First-principles data

According to r2SCAN, YMn2Co (space group R-3m) has a density of 6.31 g/cm^3, an energy relative to competing phases of 125 meV/atom, an E_coh of 3.87 eV atom⁻¹ and a density of states at the Fermi level of 0.76 per eV per atom. At the r2SCAN+rVV10 level, SrGa2BiAs (space group Pm) shows a density of 6.50 g/cm^3, an energy relative to competing phases of 37 meV/atom, an E_coh of 3.31 eV atom⁻¹ and a density of states at the Fermi level of 0.05 per eV per atom. At the r2SCAN level, Sr3O2(SO4) (space group P2_1/m) shows a density of 4.24 g/cm^3, an energy relative to competing phases of 46 meV/atom and an E_coh of 5.14 eV atom⁻¹. According to r2SCAN+rVV10, ScZr2NbFe8 (space group R3m) has a density of 7.40 g/cm^3, an energy relative to competing phases of 11 meV/atom, an E_coh of 5.35 eV atom⁻¹ and a density of states at the Fermi level of 0.59 per eV per atom. At the r2SCAN+rVV10 level, Pt2ScInTe5 (space group C2/m) (spin polarisation off) shows a density of 8.41 g/cm^3, an E_coh of 4.17 eV atom⁻¹ and a density of states at the Fermi level of 0.334 per eV per atom. According to r2SCAN, Re2FeB (space group P6_3/mmc) has a density of 14.63 g/cm^3, an energy relative to competing phases of 366 meV/atom, an E_coh of 6.33 eV atom⁻¹ and a density of states at the Fermi level of 0.53 per eV per atom. At the r2SCAN+rVV10 level, NiScSe (space group P4/nmm) shows a density of 5.77 g/cm^3, an energy relative to competing phases of 365 meV/atom, an E_coh of 4.87 eV atom⁻¹ and a density of states at the Fermi level of 0.28 per eV per atom. At the r2SCAN level, Fe8CoP (space group P63/mmc) shows a density of 7.66 g/cm^3, an energy relative to competing phases of 110 meV/atom, an E_coh of 4.59 eV atom⁻¹ and a density of states at the Fermi level of 0.52 per eV per atom. At the r2SCAN level, Ti4MoNi3 (space group P4/mmm) shows a density of 6.91 g/cm^3, an energy relative to competing phases of 20 meV/atom, an E_coh of 5.11 eV atom⁻¹ and a density of states at the Fermi level of 0.93 per eV per atom. At the r2SCAN+rVV10 level, SrSb2 (space group P2_1/m) shows a density of 5.75 g/cm^3, an energy relative to competing phases of -9 meV/atom, an E_coh of 3.31 eV atom⁻¹ and a density of states at the Fermi level of 0.04 per eV per atom. According to r2SCAN, ordered Ba0.4Sr0.6O (space group Cmcm) has a density of 5.56 g/cm^3, an energy relative to competing phases of 27 meV/atom and an E_coh of 5.23 eV atom⁻¹. According to r2SCAN, Fe3Ni3P2 (space group C2) has a density of 7.57 g/cm^3, an energy relative to competing phases of 4 meV/atom, an E_coh of 4.71 eV atom⁻¹ and a density of states at the Fermi level of 0.44 per eV per atom. At the r2SCAN level, WMnCo2 (space group Cmcm) shows a density of 11.59 g/cm^3, an energy relative to competing phases of 71 meV/atom, an E_coh of 5.20 eV atom⁻¹ and a density of states at the Fermi level of 0.36 per eV per atom. According to r2SCAN+rVV10, IrSF (space group R-3) has a density of 8.49 g/cm^3, an energy relative to competing phases of -3 meV/atom and an E_coh of 4.86 eV atom⁻¹. At the r2SCAN level, Sr2RuO5 (space group Cmce) shows a density of 5.62 g/cm^3, an energy relative to competing phases of 1 meV/atom, an E_coh of 5.19 eV atom⁻¹ and a density of states at the Fermi level of 0.10 per eV per atom. According to r2SCAN+rVV10, Mg2NiP2 (space group P21/m) has a density of 3.29 g/cm^3, an energy relative to competing phases of 171 meV/atom, an E_coh of 3.67 eV atom⁻¹ and a density of states at the Fermi level of 0.47 per eV per atom.